Calculations on the Cl-loss channel forming ZrCl3(NH3)⁻ in DEA to gaseous ZrCl4(NH3) with PBE0-D3(BJ)//ωB97X-D3(BJ) (remark: not checked against measurements) yield a thermodynamic threshold energy at 0 K of 3.93 eV. Calculations on the electron-induced dipolar dissociation of gaseous TiCl2(OH) into Cl⁻ and TiCl(OH)⁺ with PBE0-D3(BJ)//ωB97X-D3(BJ) (remark: not checked against measurements) yield a thermodynamic threshold energy at 0 K of 8.55 eV. With r2SCAN-D4//ωB97X-D3(BJ), we obtain for the gas-phase dipolar dissociation e⁻ + TaF5(OH2) → TaF5⁻ + H2O⁺ + e⁻ (remark: not checked against measurements) a thermodynamic threshold energy at 0 K of 12.21 eV. Calculations on the gas-phase ion-pair formation e⁻ + GaMe(SiMe3) → Ga(SiMe3)⁺ + CH3⁻ + e⁻ with r2SCAN-D4//ωB97X-D3(BJ) (remark: not checked against measurements) yield a thermodynamic threshold energy at 0 K of 8.35 eV.